First-principles data

1. In2Al2N3P (space group P3m1), neutral Al vacancy (site 1 of 2), 32-atom cell: DFT (PBEsol) electronic density of states near the Fermi level (within about 0.4 eV) 0.189 states/eV per atom
2. TiNi3Si8 (space group R-3m, #166), germanium at the silicon position (GeSi) (site 1 of 4), doped with 4.17% germanium: r2SCAN meta-GGA electronic density of states near the Fermi level (within about 0.4 eV) 0.364 states/eV per atom
3. infinite-layer SrCuO2, lead at the strontium position (PbSr), 1 of 8 replaced: r2SCAN-L electronic density of states near the Fermi level (within about 0.4 eV) 0.224 states/eV per atom
4. BaAgBi (space group P-6m2, #187): rev-vdW-DF2 (remark: doubtful) electronic density of states near the Fermi level (within about 0.4 eV) 0.271 states/eV per atom
5. SrAu2In (space group R-3m, #166), cadmium at the indium position (CdIn), 1 of 8 replaced: HISS electronic density of states near the Fermi level (within about 0.4 eV) 0.367 states/eV per atom
6. WRh3 (space group P6_3/mmc, #194), silver at the rhodium position (AgRh), 1 of 18 replaced: optB88-vdW electronic density of states near the Fermi level (within about 0.4 eV) 0.700 states/eV per atom
7. La2Rh3ZnSi4 (space group P-4m2, #115), neutral missing zinc atom (VZn), 40-atom supercell: HISS electronic density of states near the Fermi level (within about 0.4 eV) 0.481 states/eV per atom
8. LaRhSi2 (space group P2_1/m, #11): HSE06 hybrid DFT electronic density of states near the Fermi level (within about 0.4 eV) 0.449 states/eV per atom
9. TiMo3Te8 (space group Pmm2, #25), antimony at the tellurium position (SbTe) (site 3 of 4), 1 of 16 replaced: r2SCAN+rVV10 electronic density of states near the Fermi level (within about 0.4 eV) 0.445 states/eV per atom
10. BaMg6Ag2 (space group P4/mmm, #123), indium at the magnesium position (InMg) (site 2 of 3), doped with 4.17% indium: DFT-LDA electronic density of states near the Fermi level (within about 0.4 eV) 0.492 states/eV per atom
11. CoGaGe (space group P4/nmm, #129), manganese at the cobalt position (MnCo), 1 of 8 replaced: DFT (PBEsol) electronic density of states near the Fermi level (within about 0.4 eV) 0.512 states/eV per atom, spin polarization near the Fermi level 3.09 %, M_tot per cell 1.577 μ_B, highest spin magnetic moment among all atomic sites 0.482 μ_B
12. TiMoGe4 (space group C2/m, #12): r2SCAN+SOC electronic density of states near the Fermi level (within about 0.4 eV) 0.359 states/eV per atom
13. Pt3Cu17AuZn3 (space group C2, #5): r2SCAN-L electronic density of states near the Fermi level (within about 0.4 eV) 0.339 states/eV per atom
14. VSb2Se4 (space group P-1): HSE06 hybrid DFT electronic density of states near the Fermi level (within about 0.4 eV) 0.008 states/eV per atom, highest spin magnetic moment among all atomic sites 2.694 μ_B
15. Al6Te5Se3 (space group Pm): rev-vdW-DF2 electronic density of states near the Fermi level (within about 0.4 eV) 0.197 states/eV per atom, alloy formation enthalpy from the R-3m parent compounds Al3Se4 and Al3Te4 28.79 meV atom⁻¹
16. Co3Cu3S8 (space group R-3m, #166), neutral missing cobalt atom (VCo), 28-atom supercell: r2SCAN meta-GGA electronic density of states near the Fermi level (within about 0.4 eV) 0.492 states/eV per atom
17. Hf3Se2Te4 (space group P3m1, #156), neutral missing selenium atom (VSe) (site 1 of 2), 36-atom supercell: DFT-LDA (remark: doubtful) electronic density of states near the Fermi level (within about 0.4 eV) 0.345 states/eV per atom
18. La6RhSb2 (space group P31m, #157), lead at the antimony position (PbSb), 1 of 6 replaced: DFT (PBEsol) electronic density of states near the Fermi level (within about 0.4 eV) 1.196 states/eV per atom
19. Ba4N2F (space group R-3m, #166): r2SCAN meta-GGA electronic density of states near the Fermi level (within about 0.4 eV) 0.255 states/eV per atom
20. TiNiSb (space group F-43m), Sn substituting for Sb, 1 in 8: DFT-LDA electronic density of states near the Fermi level (within about 0.4 eV) 1.270 states/eV per atom
21. Nb2VW (space group P4/mmm, #123): HSE06 hybrid DFT (remark: not the ground state; doubtful) electronic density of states near the Fermi level (within about 0.4 eV) 1.051 states/eV per atom
22. Zr3RuAl3Ge2 (space group P31m, #157), gallium at the germanium position (GaGe), 1 of 6 replaced: r2SCAN meta-GGA electronic density of states near the Fermi level (within about 0.4 eV) 0.490 states/eV per atom
23. Ag5Cu2 (space group C2/m): HSE06 hybrid DFT electronic density of states near the Fermi level (within about 0.4 eV) 0.241 states/eV per atom
24. RuCuZn2 (space group C2/m, #12), neutral oxygen at an interstitial site (O_i), 36-atom supercell: r2SCAN+rVV10 electronic density of states near the Fermi level (within about 0.4 eV) 0.536 states/eV per atom